{"compound": "SnSb₂Te₄", "space_group": "R3̄m, rhombohedral", "system": "sheet, 1-layer", "method": "HSEsol", "calculated band gap [eV]": 0.8}